DFT results

compound & symmetry & system & theory & remark & result & observed \\
\hline
trigonal dimagnesium silicate & P-3m1 & (0001) biaxial strain, ε = +1% & r2SCAN & - & lowest optical phonon at the zone centre (negative if imaginary) 157.6 cm⁻¹; mean electronic relative permittivity 2.704; long-wavelength refractive index (mean over directions) 1.644; birefringence (extraordinary less ordinary index) 0.021 & unstrained Mg2SiO4 (forsterite): refractive index 1.67 (at 589 nm, single value for birefringent crystal); unstrained Mg2SiO4 (forsterite, Pnma): size of the birefringence 0.035 (at 589 nm) \\
monoclinic CaLaPd$_{2}$As$_{2}$ & C2/m & - & PBEsol & - & volume 21.2 Å³ per atom & - \\
TaNb2Mo2Rh & I4mm & at 12 GPa & r2SCAN+SOC & - & volume 15.7 Å³ per atom & - \\
1T-MoTe2 & P-3m1 & - & BEEF-vdW & - & theoretical band gap 0.00 eV & MoTe2 (2H, P63/mmc): band gap 1.0 eV (bulk, indirect) \\
Ti4ZnInP2 & P-6m2 & - & MACE-MPA-0 (machine-learned potential) & - & lowest optical phonon at the zone centre (negative if imaginary) 75.33 cm⁻¹ & - \\
K2Mg2AsP & P4mm & 1 + 1 superlattice & PBEsol & doubtful & hole mass (harmonic mean over directions) 0.670 m_e & - \\
tetragonal TaPd & P4/nmm & - & optB88-vdW & without LO-TO splitting & highest zone-center phonon 189 cm⁻¹ & - \\
tetragonal ordered TaTiGe$_{0.5}$Si$_{0.5}$ & P4mm & - & PBEsol & - & lowest optical phonon at the zone centre (negative if imaginary) 82.77 cm⁻¹ & - \\
trigonal ordered PtSe$_{1.5}$Te$_{0.5}$ & P3m1 & ε_[1-100] = +2%, uniaxial & optB88-vdW & - & volume 23.1 Å³ per atom & - \\
cubic LiAlGe & F-43m & - & PBEsol & - & formation energy -0.30 eV per atom & - \\
tetragonal CsBeP & P4/nmm & - & PBEsol & - & formation energy -0.38 eV per atom & - \\
monoclinic Li$_{2}$AlRhO$_{4}$ & P2/m & - & SevenNet-0 (machine-learned potential) & - & lowest optical phonon at the zone centre (negative if imaginary) 147.6 cm⁻¹ & - \\
Ti3MoC2As2 & P3m1 & - & PBEsol & - & bulk modulus 202 GPa & - \\
tetragonal NaLiCuPS$_{4}$ & I-4 & - & r2SCAN & - & static dielectric constant 8.3 & - \\
cubic ordered SrSe$_{0.75}$S$_{0.25}$ & Pm-3m & - & GLLB-SC & - & hole mass (harmonic mean over directions) 0.563 m_e & - \\
monoclinic ordered Hg$_{0.75}$Zn$_{0.25}$Te & Pm & - & PBEsol & - & volume 32.8 Å³ per atom & - \\
cubic Zr$_{3}$SnO & Pm-3m & - & r2SCAN & - & theoretical band gap 0.00 eV & - \\
hexagonal ordered GdNiGe$_{0.5}$Si$_{0.5}$ & P-6m2 & - & r2SCAN & without LO-TO splitting & highest zone-center phonon 332 cm⁻¹ & - \\
SrGeSe2 & Cm & - & PBEsol & - & hole mass (harmonic mean over directions) 0.271 m_e & - \\
HfZrMoIr & F-43m & - & r2SCAN & - & phonon-limited resistivity at 300 K 16.8 μΩ cm & - \\
MnNi7 & Fm-3m & -2.25% biaxial strain in the (001) plane, other dimensions held & PBEsol & without LO-TO splitting & highest zone-center phonon 342 cm⁻¹ & - \\
tetragonal Rb$_{2}$AuH$_{5}$ & I4mm & - & HISS+SOC & - & theoretical band gap 2.91 eV & - \\
monoclinic Cs$_{2}$SrMg$_{2}$S$_{4}$ & C2/m & (001) biaxial strain, ε = -1.6% & r2SCAN & without LO-TO splitting & highest zone-center phonon 399 cm⁻¹ & - \\
Ni4Sn5Ge3 & P-43m & +1.6% uniaxial strain along [001] & r2SCAN & - & energy relative to the unstrained cell 1.780 meV/atom; uniaxial stress, positive in tension 1.993 GPa & - \\